First-principles data

a V_O–2H complex near the Al2O3/GaN(0001) interface (Ga-face (0001) GaN/a-Al2O3 interface 1, 1.1 Å into the Al2O3) was studied in r2SCAN (remark: one site in one model; shallow levels aren't counted; the passivant doesn't stay bonded at the defect; includes a wider rearrangement of the stack), where its stable defect charge at E_F − E_V = 0, with E_V that of GaN equals 4 e and its q (E_F at GaN CBM) equals 0.00 e.
Within HISS, Ca-on-Ga substitution near the Si3N4/polar GaN interfaces (3.0 Å deep in GaN, interface 1, Ga-face (0001) GaN/Si3N4) (remark: one site in one model; shallow levels aren't counted) is found to have a stable defect charge at E_F − E_V = 0, with E_V that of GaN of 0.00 e and a q (E_F at GaN CBM) of -1 e.